crystal; system; method; remark; result
gaseous AlH⁻; doublet, anion of: aluminium monohydride; ωB97X-D3(BJ); more diffuse functions might bind the anion more; "net atomic charge of aluminum in the Hirshfeld scheme -0.71 e; net atomic charge of hydrogen in the Hirshfeld scheme -0.29 e; Hirshfeld spin on Al 0.96; Hirshfeld spin on H 0.04"
gaseous Al(tBu)3⁺; doublet, cation of: tris(tert-butyl)aluminium; ωB97X-D3(BJ); -; "net atomic charge of aluminum in the Hirshfeld scheme 0.59 e; least positive Hirshfeld charge on one tert-butyl ligand 0.00 e; most positive Hirshfeld charge on one tert-butyl ligand 0.40 e; Hirshfeld spin on Al 0.11; lowest Hirshfeld spin population on one tert-butyl ligand 0.03; highest Hirshfeld spin population on one tert-butyl ligand 0.76"
gaseous AlFBr⁻; singlet, anion of: bromofluoroaluminium; ωB97X-D3(BJ); -; "net atomic charge of aluminum in the Hirshfeld scheme -0.13 e; net atomic charge of fluorine in the Hirshfeld scheme -0.40 e; net atomic charge of bromine in the Hirshfeld scheme -0.48 e"
gaseous Al(SiMe3)Cl2⁻; doublet, anion of: dichloro(trimethylsilyl)aluminium; ωB97X-D3(BJ); -; "net atomic charge of aluminum in the Hirshfeld scheme 0.02 e; Hirshfeld charge on the trimethylsilyl ligand -0.30 e; partial charge per Cl atom (Hirshfeld) -0.36 e; Hirshfeld spin on Al 0.72; Hirshfeld spin population on the trimethylsilyl ligand 0.16; Hirshfeld atomic spin population of each Cl 0.07"
gaseous AlCl3(NMe3)⁺; doublet, in loosely held pieces, cation of: trichloro(trimethylamine)aluminium; ωB97X-D3(BJ); -; "net atomic charge of aluminum in the Hirshfeld scheme 0.56 e; min. signed Hirshfeld charge on one Cl atom -0.18 e; most positive Hirshfeld charge on a single Cl atom -0.13 e; Hirshfeld spin on Al 0.00; Hirshfeld atomic spin population of each Cl 0.00"
gaseous AlCl2(Me-amd)⁺; doublet, cation of: dichloro(N,N'-dimethylacetamidinato)aluminium; ωB97X-D3(BJ); -; "net atomic charge of aluminum in the Hirshfeld scheme 0.51 e; partial charge per Cl atom (Hirshfeld) -0.16 e; Hirshfeld charge on the N,N'-dimethylacetamidinato ligand 0.81 e; Hirshfeld spin on Al 0.02; Hirshfeld atomic spin population of each Cl 0.00; Hirshfeld spin population on the N,N'-dimethylacetamidinato ligand 0.97"
gaseous AlMe2(O2CH)⁻; doublet, anion of: (formato)dimethylaluminium; ωB97X-D3(BJ); the ion is at best metastable; "net atomic charge of aluminum in the Hirshfeld scheme 0.50 e; stockholder (Hirshfeld) charge on each methyl ligand -0.31 e; Hirshfeld charge on the formato ligand -0.88 e; Hirshfeld spin on Al 0.04; Hirshfeld spin population on each methyl ligand 0.01; Hirshfeld spin population on the formato ligand 0.95"
gaseous AlMe3(OH2)⁺; doublet, cation of: aquatrimethylaluminium; ωB97X-D3(BJ); -; "net atomic charge of aluminum in the Hirshfeld scheme 0.58 e; least positive methyl ligand charge (Hirshfeld) -0.10 e; Hirshfeld charge per methyl ligand (most positive value) 0.25 e; Hirshfeld charge on the aqua ligand 0.36 e; Hirshfeld spin on Al 0.12; minimum Hirshfeld spin population on a single methyl ligand 0.06"
gaseous AlF(OH)2⁺; doublet, cation of: fluorodihydroxoaluminium; ωB97X-D3(BJ); -; "net atomic charge of aluminum in the Hirshfeld scheme 1.03 e; net atomic charge of fluorine in the Hirshfeld scheme -0.23 e; Hirshfeld charge per hydroxo ligand 0.10 e; Hirshfeld spin on Al 0.01; Hirshfeld spin on F 0.00; net Hirshfeld spin on each coordinated OH group 0.50"
gaseous AlH(NHMe); name: hydrido(methylamido)aluminium; ωB97X-D3(BJ); -; "net atomic charge of aluminum in the Hirshfeld scheme 0.34 e; Hirshfeld charge on the terminal H atom bonded to the central Al -0.15 e; Hirshfeld charge on the methylamido ligand -0.18 e; Hirshfeld spin on Al 0.83; Hirshfeld spin on the terminal H bound directly to the central Al 0.10; Hirshfeld spin population on the methylamido ligand 0.06"
gaseous AlCpCl; name: chloro(cyclopentadienyl)aluminium; ωB97X-D3(BJ); -; "net atomic charge of aluminum in the Hirshfeld scheme 0.34 e; q_Hirshfeld(Cp) -0.07 e; net atomic charge of chlorine in the Hirshfeld scheme -0.27 e; Hirshfeld spin on Al 0.70; integrated spin density on the cyclopentadienyl moiety (Hirshfeld partitioning) 0.17; Hirshfeld spin on Cl 0.13"
gaseous Al(NMe3)⁺; singlet, cation of: (trimethylamine)aluminium; ωB97X-D3(BJ); -; "net atomic charge of aluminum in the Hirshfeld scheme 0.51 e; Hirshfeld charge on the trimethylamine ligand 0.49 e"
gaseous AlH2(OtBu)⁺; doublet, cation of: (tert-butoxo)dihydridoaluminium; ωB97X-D3(BJ); -; "net atomic charge of aluminum in the Hirshfeld scheme 0.70 e; Hirshfeld partial charge of each terminal H ligand at the Al center -0.10 e; Hirshfeld charge on the tert-butoxide ligand 0.51 e; Hirshfeld spin on Al 0.02; Hirshfeld ρ_s per terminal H at the central Al 0.02; Hirshfeld ρ_spin(OtBu) 0.94"
gaseous Al(SiMe3)Cl⁻; singlet, anion of: chloro(trimethylsilyl)aluminium; ωB97X-D3(BJ); -; "net atomic charge of aluminum in the Hirshfeld scheme -0.21 e; Hirshfeld charge on the trimethylsilyl ligand -0.41 e; net atomic charge of chlorine in the Hirshfeld scheme -0.39 e"
gaseous Al(acac)3⁺; doublet, cation of: tris(acetylacetonato)aluminium; ωB97X-D3(BJ); -; "net atomic charge of aluminum in the Hirshfeld scheme 0.47 e; least positive Hirshfeld charge on one acetylacetonato ligand -0.04 e; most positive Hirshfeld charge on one acetylacetonato ligand 0.61 e; Hirshfeld spin on Al 0.01; lowest Hirshfeld spin population on one acetylacetonato ligand 0.00; highest Hirshfeld spin population on one acetylacetonato ligand 0.98"
gaseous AlMe3(py); name: trimethyl(pyridine)aluminium; ωB97X-D3(BJ); -; "net atomic charge of aluminum in the Hirshfeld scheme 0.42 e; stockholder (Hirshfeld) charge on each methyl ligand -0.25 e; Hirshfeld charge on the pyridine ligand 0.33 e"
gaseous AlMe2; name: dimethylaluminium; ωB97X-D3(BJ); -; "net atomic charge of aluminum in the Hirshfeld scheme 0.39 e; stockholder (Hirshfeld) charge on each methyl ligand -0.19 e; Hirshfeld spin on Al 0.78; Hirshfeld spin population on each methyl ligand 0.11"
gaseous Al(vinyl)3; name: trivinylaluminium; ωB97X-D3(BJ); -; "net atomic charge of aluminum in the Hirshfeld scheme 0.55 e; Hirshfeld charge on each vinyl ligand -0.18 e"
gaseous AlMe(vinyl)⁺; singlet, cation of: methyl(vinyl)aluminium; ωB97X-D3(BJ); -; "net atomic charge of aluminum in the Hirshfeld scheme 0.94 e; total Hirshfeld charge of the methyl group 0.02 e; Hirshfeld group charge q(CH=CH₂) 0.04 e"
gaseous AlH2(nBu); name: butyldihydridoaluminium; ωB97X-D3(BJ); -; "net atomic charge of aluminum in the Hirshfeld scheme 0.42 e; Hirshfeld partial charge of each terminal H ligand at the Al center -0.18 e; Hirshfeld charge on the butyl ligand -0.07 e"
gaseous AlH2(nPr)⁻; doublet, anion of: dihydrido(propyl)aluminium; ωB97X-D3(BJ); -; "net atomic charge of aluminum in the Hirshfeld scheme -0.11 e; Hirshfeld partial charge of each terminal H ligand at the Al center -0.25 e; Hirshfeld charge on the propyl ligand -0.40 e; Hirshfeld spin on Al 0.81; Hirshfeld ρ_s per terminal H at the central Al 0.04; Hirshfeld spin population on the propyl ligand 0.10"
gaseous AlH(nBu)⁺; singlet, cation of: butylhydridoaluminium; ωB97X-D3(BJ); -; "net atomic charge of aluminum in the Hirshfeld scheme 0.76 e; Hirshfeld charge on the terminal H atom bonded to the central Al -0.09 e; Hirshfeld charge on the butyl ligand 0.34 e"
gaseous AlH(CF3); name: hydrido(trifluoromethyl)aluminium; ωB97X-D3(BJ); -; "net atomic charge of aluminum in the Hirshfeld scheme 0.41 e; net atomic charge of hydrogen in the Hirshfeld scheme -0.14 e; sum of Hirshfeld atomic charges over the CF3 group -0.27 e; Hirshfeld spin on Al 0.80; Hirshfeld spin on H 0.09; spin population on CF₃ (Hirshfeld) 0.10"
gaseous AlH(SiH3)⁺; singlet, cation of: hydrido(silyl)aluminium; ωB97X-D3(BJ); -; "net atomic charge of aluminum in the Hirshfeld scheme 0.84 e; Hirshfeld charge on the terminal H atom bonded to the central Al -0.07 e; Hirshfeld group charge q(silyl) 0.23 e"
gaseous AlH(SH); name: hydrido(sulfanyl)aluminium; ωB97X-D3(BJ); -; "net atomic charge of aluminum in the Hirshfeld scheme 0.31 e; Hirshfeld charge on the terminal H atom bonded to the central Al -0.15 e; Hirshfeld partial charge of the hydrosulfido ligand -0.16 e; Hirshfeld spin on Al 0.79; Hirshfeld spin on the terminal H bound directly to the central Al 0.10; Hirshfeld spin population on the sulfanyl ligand 0.11"
gaseous AlMe2(AsH3); name: (arsine)dimethylaluminium; ωB97X-D3(BJ); -; "net atomic charge of aluminum in the Hirshfeld scheme 0.22 e; stockholder (Hirshfeld) charge on each methyl ligand -0.22 e; Hirshfeld charge on the arsine ligand 0.22 e; Hirshfeld spin on Al 0.71; Hirshfeld spin population on each methyl ligand 0.07; Hirshfeld spin population on the arsine ligand 0.15"
gaseous AlMe(OMe)2⁻; doublet, anion of: dimethoxo(methyl)aluminium; ωB97X-D3(BJ); the ion is at best metastable; "net atomic charge of aluminum in the Hirshfeld scheme 0.17 e; total Hirshfeld charge of the methyl group -0.33 e; Hirshfeld q(OMe) per ligand -0.42 e; Hirshfeld spin on Al 0.73; Hirshfeld spin population of the methyl group 0.09; ρ_spin(Hirshfeld) per OMe ligand 0.09"
gaseous AlH2(NHMe)⁺; doublet, cation of: dihydrido(methylamido)aluminium; ωB97X-D3(BJ); -; "net atomic charge of aluminum in the Hirshfeld scheme 0.74 e; Hirshfeld partial charge of each terminal H ligand at the Al center -0.10 e; Hirshfeld charge on the methylamido ligand 0.47 e; Hirshfeld spin on Al 0.06; Hirshfeld ρ_s per terminal H at the central Al 0; Hirshfeld spin population on the methylamido ligand 0.95"
gaseous Al(OiPr)3⁻; doublet, anion of: triisopropoxoaluminium; ωB97X-D3(BJ); -; "net atomic charge of aluminum in the Hirshfeld scheme 0.24 e; least positive Hirshfeld charge on one isopropoxo ligand -0.42 e; most positive Hirshfeld charge on one isopropoxo ligand -0.41 e; Hirshfeld spin on Al 0.76; lowest Hirshfeld spin population on one isopropoxo ligand 0.07; highest Hirshfeld spin population on one isopropoxo ligand 0.11"
gaseous AlMeBr⁺; singlet, cation of: bromo(methyl)aluminium; ωB97X-D3(BJ); -; "net atomic charge of aluminum in the Hirshfeld scheme 0.89 e; total Hirshfeld charge of the methyl group 0.06 e; net atomic charge of bromine in the Hirshfeld scheme 0.05 e"
gaseous AlCl3(PH3); name: trichloro(phosphine)aluminium; ωB97X-D3(BJ); -; "net atomic charge of aluminum in the Hirshfeld scheme 0.35 e; partial charge per Cl atom (Hirshfeld) -0.23 e; phosphine ligand charge (Hirshfeld) 0.34 e"
gaseous Al(SiH3)⁺; doublet, cation of: (silyl)aluminium; ωB97X-D3(BJ); -; "net atomic charge of aluminum in the Hirshfeld scheme 0.72 e; Hirshfeld group charge q(silyl) 0.28 e; Hirshfeld spin on Al 0.60; Hirshfeld spin population on the SiH₃ ligand 0.39"